Computed values

PW91 run on tetragonal CGeSi14 (P-4m2, no. 115) (remark: doubtful: it includes the strain energy of another functional's geometry) finished: E_f = 0.08 eV per atom
GGA-PBE run on tetragonal LuIn2Ga (P4/mmm, no. 123) finished: E_f = -0.36 eV per atom
PET-MAD-S 1.6 (machine-learned potential) run on monoclinic W3Ta (P2/m, no. 10) finished: E_f = -0.06 eV per atom
MACE-MPA-0 (machine-learned potential) run on rhombohedral YSc2Ga2N5 (R-3m, no. 166) finished: E_f = -1.09 eV per atom
PET-OMat-S (machine-learned potential) run on Ru2Pd2Si3Ge (Pm) finished: E_f = -0.52 eV per atom
GGA-PBEsol run on tetragonal MnFePt6 (P4/mmm, no. 123) (remark: doubtful: it includes the strain energy of another functional's geometry) finished: E_f = -0.25 eV per atom
r²SCAN run on orthorhombic CaNi2O4 (Cmcm, no. 63) (remark: doubtful: it includes the strain energy of another functional's geometry) finished: E_f = -1.70 eV per atom
r²SCAN run on cubic Ni2ZnCu (Fm-3m, no. 225) finished: E_f = -0.11 eV per atom
DFT-LDA run on rhombohedral ScIn3O6 (R3, no. 146) (remark: doubtful: it includes the strain energy of another functional's geometry) finished: E_f = -2.31 eV per atom
GGA-PBE run on orthorhombic DyCoSi (Pnma, no. 62) finished: E_f = -0.73 eV per atom
r2SCAN+D3(BJ) run on Sn5S7Se3 (P3m1), P3m1 order with 20% unlike pairs finished: E_f = -0.54 eV per atom
GGA-PBE run on monoclinic Er2Cr3Sn5 (C2/c, no. 15) finished: E_f = -0.07 eV per atom
WC run on monoclinic Ge9C (Cm, no. 8) (remark: doubtful: it includes the strain energy of another functional's geometry) finished: E_f = 0.21 eV per atom
PET-MAD-S 1.6 (machine-learned potential) run on trigonal B2PSb (P3m1, no. 156) finished: E_f = 0.08 eV per atom
optB88-vdW run on orthorhombic SnSi3Ge4 (I212121, no. 24) (remark: doubtful: it includes the strain energy of another functional's geometry) finished: E_f = 0.08 eV per atom
GGA-PBEsol run on orthorhombic AlInGa2Sb4 (P222, no. 16) finished: E_f = 0.02 eV per atom